Calculated properties

r2SCAN+rVV10 predicts that a surface N atom (bonded to 2 H and Si, and to S of the adsorbate; donating an H bond to N; level with the adsorbate-free surface's top heavy atom) beside adsorbed atomic S on NH2- and NH-covered beta-phase Si3N4(0001) (6.0 and 6.0 per nm², respectively) (coverage 0.67 per nm²) (remark: at best metastable, as a reacted form is lower) has a shortest N-H bond distance of 1.02 Å, a longest N–H bond length of 1.03 Å, a bond length d(N-Si) of 1.82 Å, a d(N–S_ads) of 1.82 Å and a H-to-acceptor separation in the H bond donated to nitrogen of 1.95 Å.